Computed values

compound & symmetry & case & method & remark & result \\
\hline
Pd4GaAl4 & R-3m & (0001) surface, slab: large & RPBE & - & oxygen adsorption energy calculated with the RPBE functional 0.50 eV \\
MgNi8Zn11Ge4 & Imm2 & - & RPBE & −0.40 eV on another face & oxygen adsorption energy calculated with the RPBE functional 0.21 eV \\
ε-Cu$_3$Sn & #63 & (0 1 0) surface plane & RPBE & - & oxygen adsorption energy calculated with the RPBE functional 1.18 eV; OOH adsorption energy (RPBE) 3.74 eV; ΔE_O* − ΔE_OOH* from RPBE -2.56 eV \\
Ni$_2$Pd$_4$AgAu$_3$ & #99 & (0 0 1) surface plane & RPBE & - & oxygen adsorption energy calculated with the RPBE functional 2.30 eV; OOH adsorption energy (RPBE) 4.09 eV; ΔE_O* − ΔE_OOH* from RPBE -1.79 eV \\
NbSiSb & #129 & (1 0 0) surface plane, slab: large & RPBE & - & oxygen adsorption energy calculated with the RPBE functional -0.90 eV \\
Pd$_2$Cu$_5$Hg$_2$ & #65 & (0 1 0) surface plane & RPBE & relaxed again to a volume 8% larger than its try's & oxygen adsorption energy calculated with the RPBE functional 2.49 eV; OOH adsorption energy (RPBE) 4.14 eV; ΔE_O* − ΔE_OOH* from RPBE -1.64 eV \\
AgRhO$_3$ & #148 & (0001) surface plane & RPBE & relaxed again into space group C2/m, with a volume 12% larger than its try's & oxygen adsorption energy calculated with the RPBE functional 3.40 eV; chlorine adsorption energy calculated with the RPBE functional 0.54 eV; oxygen adsorption energy minus chlorine adsorption energy calculated with the RPBE functional 2.86 eV \\
Ni$_2$InRhO$_6$ & #146 & (0001) surface plane, slab: large & RPBE & - & oxygen adsorption energy calculated with the RPBE functional 2.94 eV; OOH adsorption energy (RPBE) 3.99 eV; ΔE_O* − ΔE_OOH* from RPBE -1.05 eV \\
Mn5Ge3 & P63/mcm & (10-12) surface, slab: large & RPBE & - & oxygen adsorption energy calculated with the RPBE functional -0.38 eV \\
Pt$_{12}$AlSn$_8$Sb$_3$Te$_{12}$ & #1 & (-1 1 1) surface plane, slab: large & RPBE & - & oxygen adsorption energy calculated with the RPBE functional 0.75 eV; CO adsorption energy (RPBE) -0.95 eV; ΔE_O* − ΔE_CO* from RPBE 1.70 eV \\
NaLiRh$_5$Au$_5$In$_{20}$ & #8 & (1 0 0) surface plane & RPBE & - & oxygen adsorption energy calculated with the RPBE functional 0.24 eV; CO adsorption energy (RPBE) -1.34 eV; ΔE_O* − ΔE_CO* from RPBE 1.58 eV \\
YPd$_2$Ga & #62 & (1 0 1) surface plane & RPBE & - & oxygen adsorption energy calculated with the RPBE functional -0.83 eV \\
Pd$_2$Cu$_{12}$AgAu$_9$ & #99 & (0 0 1) surface plane, slab: large & RPBE & - & oxygen adsorption energy calculated with the RPBE functional 2.66 eV; OOH adsorption energy (RPBE) 4.31 eV; ΔE_O* − ΔE_OOH* from RPBE -1.65 eV \\
Ag$_2$GaAl$_2$C & #164 & (01-15) surface plane, slab: large & RPBE & - & oxygen adsorption energy calculated with the RPBE functional -0.78 eV \\
TaNb$_2$Re$_3$ & #164 & - & RPBE & - & oxygen adsorption energy calculated with the RPBE functional -1.87 eV \\
Na$_9$Ir$_8$O$_{24}$ & #2 & (0 0 1) surface plane, slab: large & RPBE & relaxed again to a volume 9% larger than its try's & oxygen adsorption energy calculated with the RPBE functional 3.22 eV; OOH adsorption energy (RPBE) 4.39 eV; ΔE_O* − ΔE_OOH* from RPBE -1.17 eV \\
ordered AuIn$_{0.5}$Al$_{1.5}$ & #166 & (0001) surface plane, slab: large & RPBE & - & oxygen adsorption energy calculated with the RPBE functional 0.69 eV \\
Ni8Al2P & I4/mmm & slab: large & RPBE & - & oxygen adsorption energy calculated with the RPBE functional 0.11 eV \\
Pd$_2$Cu$_3$Hg$_2$ & #65 & (0 1 0) surface plane & RPBE & relaxed again to a volume 8% larger than its try's & oxygen adsorption energy calculated with the RPBE functional 2.51 eV; OOH adsorption energy (RPBE) 4.13 eV; ΔE_O* − ΔE_OOH* from RPBE -1.62 eV \\
MnSnSb$_2$ & #122 & (1 1 0) surface plane & RPBE & - & oxygen adsorption energy calculated with the RPBE functional 0.63 eV \\
Pt8Cu3Ag5 & R-3m & (01-12) surface & RPBE & - & oxygen adsorption energy calculated with the RPBE functional 1.13 eV; OH adsorption energy (RPBE) 0.50 eV; ΔE_O* − ΔE_OH* from RPBE 0.63 eV \\
LiV6Cu7 & C2/m & (001) surface & RPBE & - & oxygen adsorption energy calculated with the RPBE functional 0.44 eV; CO adsorption energy (RPBE) -0.85 eV; ΔE_O* − ΔE_CO* from RPBE 1.29 eV \\
Pt$_3$Te$_7$ & #147 & (0001) surface plane & RPBE & - & oxygen adsorption energy calculated with the RPBE functional 1.51 eV \\
Rb$_2$Ag$_2$PdTe$_3$ & #11 & (0 0 1) surface plane & RPBE & relaxed again to a volume 18% larger than its try's & oxygen adsorption energy calculated with the RPBE functional 1.53 eV \\